{"formula": "amorphous In-Ga mixed oxide with a molar In-to-Ga ratio of 1:2", "case": "Ga atom (bonded to 4 O; 3.58 Å from the defect) at an O vacancy with one H 4.3 Å away (charge +1; as H on metal; the missing O was bonded to 1 In and 2 Ga; the metals nearest to the vacant site are Ga at 1.9 Å, In at 2.0 Å, Ga at 2.3 Å, In at 2.9 Å and Ga at 3.5 Å)", "xc": "HSE06 on r2SCAN geometries", "remark": "such values missed their lab check; a learned potential made the glass", "C_Q(⁷¹Ga) [MHz]": -20.5}
{"formula": "amorphous Ga-Zn oxide (Ga:Zn = 5:1)", "case": "Ga atom (bonded to 4 O at 1.80 to 1.92 Å), defect-free, quenched sample 5", "xc": "HSE06 on r2SCAN geometries", "remark": "such values missed their lab check; a learned potential made the glass", "C_Q(⁷¹Ga) [MHz]": 19.1}
{"formula": "amorphous Ga-Zn mixed oxide with a molar Ga-to-Zn ratio of 2:1", "case": "Ga atom (bonded to 4 O; 3.51 Å from the defect) at interstitial H (charge -1; as a hydroxyl; nearest metals Zn at 2.3 Å, Ga at 2.5 Å, Ga at 3.1 Å, Zn at 3.4 Å and Ga at 3.4 Å)", "xc": "DFT-r2SCAN", "remark": "such values missed their lab check; a learned potential made the glass; metals trap two of the electrons", "C_Q(⁷¹Ga) [MHz]": 16.5, "EFG asymmetry parameter η": 0.59}
{"formula": "amorphous Ga2O3", "case": "Ga atom (bonded to 5 O at 1.89 to 1.96 Å), defect-free, quenched sample 5", "xc": "HSE06 on r2SCAN geometries", "remark": "such values missed their lab check; a learned potential made the glass", "C_Q(⁷¹Ga) [MHz]": 21.5}
{"formula": "non-crystalline In–Ga–Zn oxide with [In]:[Ga]:[Zn] = 1:4:1", "case": "Ga atom (bonded to 5 O; 2.55 Å from the defect) at interstitial H (charge +1; as a hydroxyl; nearest metals Zn at 2.5 Å, Ga at 2.5 Å, Ga at 2.6 Å, Zn at 2.6 Å and Ga at 2.7 Å)", "xc": "DFT-r2SCAN", "remark": "such values missed their lab check; a learned potential made the glass", "C_Q(⁷¹Ga) [MHz]": -14.6, "EFG asymmetry parameter η": 0.61}
{"formula": "non-crystalline In–Ga–Zn oxide with [In]:[Ga]:[Zn] = 2:3:1", "case": "Ga atom (bonded to 4 O at 1.83 to 1.86 Å) (the lower in coupling of 2 such), defect-free, quenched sample 5", "xc": "DFT-r2SCAN", "remark": "such values missed their lab check; a learned potential made the glass", "C_Q(⁷¹Ga) [MHz]": -15.8, "EFG asymmetry parameter η": 0.54}
{"formula": "amorphous In-Ga mixed oxide with a molar In-to-Ga ratio of 1:5", "case": "Ga atom (bonded to 5 O; 4.00 Å from the defect) at an O vacancy with one H 3.2 Å away (charge -1; as H on metal; the missing O was bonded to 3 Ga; the metals nearest to the vacant site are Ga at 1.6 Å, In at 1.8 Å, Ga at 2.1 Å, Ga at 3.1 Å and Ga at 3.4 Å)", "xc": "LAK on r2SCAN geometries", "remark": "such values missed their lab check; a learned potential made the glass; metals trap two of the electrons, and in HSE06 such forms are almost never as stable as charge +1; the sign means little, as η is near 1", "C_Q(⁷¹Ga) [MHz]": -12.4}